Computed values

r2SCAN+rVV10 predicts that Lu2TeO6 (space group P21212) has a magnetic moment of 0.00 μB per atom.

r2SCAN gives Zr3Ti3P2S4 (space group P3m1) a formation energy of -1.56 eV per atom.

r2SCAN gives CsTlTa2O6 (space group Imma) a magnetic moment of 0.00 μB per atom.

r2SCAN predicts that Na10Ba2O7 (space group Cm) has a calculated least direct gap of 2.35 eV.

r2SCAN+rVV10 predicts that Bi2Th3O8I2 (space group I4mm) has a formation energy of -2.88 eV per atom.

r2SCAN+rVV10 gives Cs3CuCl5 (space group P-1) (remark: the magnetic order is undecided) a largest atomic moment of 0.58 μB, a magnetisation of 0.04 T and a lead of parallel spins over the best other order of 0.0 meV per magnetic atom.

PBE predicts that Sr4PbFe3O12 (space group Im-3) has a formation energy of -1.84 eV per atom.

r2SCAN predicts that ThIrPd (space group I4/mmm) has a formation energy of -0.94 eV per atom.